Simulation summary

r2SCAN+rVV10 gives tetradymite Bi2Te2S (+2.4% shear, axes [11-20] and [0001]) a strain energy Es of 0.915 meV/atom and a shear component of the stress tensor of 0.379 GPa. PET-OMAD-S+D3(BJ) (machine-learned potential) predicts that BeHg2Zn2Se5 (I-4m2) (uniaxial [100] strain of -1.2%) has a strain energy Es of 0.665 meV/atom and a σ (uniaxial, tension positive) of -0.774 GPa. N12 gives weberite-type La3TaO7 (Cmcm) (uniaxial [100] strain of +0.5%) a strain energy Es of 0.173 meV/atom and a σ (uniaxial, tension positive) of 0.881 GPa. r²SCAN predicts that GaAl2N3 (I-4m2) (-4.5% strain along the [001] axis, no transverse cell relaxation) has a strain energy Es of 20.93 meV/atom and a σ (uniaxial, tension positive) of -13.54 GPa. r²SCAN predicts that Ag2PbBr4 (C2/m) (-0.75% (010) biaxial strain) (remark: doubtful: it relaxed to a cell whose proportions differ from the given one's by over 8%) has a strain energy Es of 0.303 meV/atom and a direction-averaged in-plane stress σip (positive for tension) of -0.198 GPa. PBEsol gives OII-hafnium oxide (-2.4% (001) biaxial strain) a strain energy Es of 16.83 meV/atom and a direction-averaged in-plane stress σip (positive for tension) of -11.93 GPa. MACE-MPA-0 (machine-learned potential) predicts that TaSnSe2 (P-6m2) (uniaxial [1-100] strain of -1.5%) has a strain energy Es of 1.686 meV/atom and a σ (uniaxial, tension positive) of -1.491 GPa. optB88-vdW predicts that Sc2InGaN4 (P3m1) (+1.6% strain along the [0001] axis, no transverse cell relaxation) has a strain energy Es of 1.752 meV/atom and a σ (uniaxial, tension positive) of 2.830 GPa. PBEsol predicts that CaWO4 (I41/a) (+0.75% biaxial strain in the (001) plane) has a strain energy Es of 0.773 meV/atom and a direction-averaged in-plane stress σip (positive for tension) of 1.266 GPa. PET-OMat-S (machine-learned potential) gives Pb2SnSTe2 (P3m1) (+1.6% biaxial (0001) strain at constant perpendicular cell length) a strain energy Es of 3.997 meV/atom and a direction-averaged in-plane stress σip (positive for tension) of 1.218 GPa. GFN1-xTB (tight binding) gives GeSi3 (P2/m) (-0.5% (010) biaxial strain) a strain energy Es of 0.576 meV/atom and a direction-averaged in-plane stress σip (positive for tension) of -0.818 GPa. EAM (force field) gives Ti4TaCo3 (P4/mmm) (-0.8% uniaxial strain along [110]) a strain energy Es of 0.139 meV/atom and a σ (uniaxial, tension positive) of -0.375 GPa. r²SCAN predicts that half-Heusler YPdSb (-3.6% (001) biaxial strain) has a strain energy Es of 33.79 meV/atom and a direction-averaged in-plane stress σip (positive for tension) of -6.584 GPa. MACE-MPA-0 (machine-learned potential) gives RuIn3 (P42/mnm) (+2.4% strain along the [110] axis, no transverse cell relaxation) a strain energy Es of 6.268 meV/atom and a σ (uniaxial, tension positive) of 3.581 GPa. r²SCAN gives CaTi2O4-type magnesium aluminate (+1% strain along the [001] axis, no transverse cell relaxation) a strain energy Es of 1.102 meV/atom and a σ (uniaxial, tension positive) of 4.090 GPa. PBEsol gives alpha-calcium fluoride (+3.38% shear, axes [001] and [110]) a strain energy Es of 1.552 meV/atom and a shear component of the stress tensor of 1.106 GPa. PET-OMAD-S (machine-learned potential) predicts that brownmillerite Sr2In2O5 (Ima2) (-1% uniaxial strain along [001]) has a strain energy Es of 0.598 meV/atom and a σ (uniaxial, tension positive) of -1.237 GPa. LDA predicts that stannite-type Cu2HgSnTe4 (+2.25% (001) biaxial strain) has a strain energy Es of 4.972 meV/atom and a direction-averaged in-plane stress σip (positive for tension) of 1.263 GPa. PBEsol predicts that BaNbP2O8 (C2/m) (uniaxial [100] strain of +2.25%) has a strain energy Es of 1.250 meV/atom and a σ (uniaxial, tension positive) of 0.959 GPa. MACE-MPA-0 (machine-learned potential) predicts that CuCdAlS3 (Cm) (-1% (001) biaxial strain) has a strain energy Es of 1.097 meV/atom and a direction-averaged in-plane stress σip (positive for tension) of -0.835 GPa. LDA gives Zr3N4 (R-3m) (-0.8% biaxial strain in the (0001) plane) a strain energy Es of 2.237 meV/atom and a direction-averaged in-plane stress σip (positive for tension) of -3.782 GPa. LDA+U gives AgCuAl2O4 (P-6m2) (-3.6% biaxial strain in the (0001) plane, other dimensions held) a strain energy Es of 37.16 meV/atom and a direction-averaged in-plane stress σip (positive for tension) of -17.78 GPa. GFN1-xTB (tight binding) predicts that WSe3 (tungsten triselenide) (Pm-3m) (+1.6% (001) biaxial strain) has a strain energy Es of 9.310 meV/atom and a direction-averaged in-plane stress σip (positive for tension) of 3.024 GPa. r²SCAN gives beta-cristobalite silica (I-42d) (uniaxial [110] strain of +1%) a strain energy Es of 0.099 meV/atom and a σ (uniaxial, tension positive) of 0.505 GPa.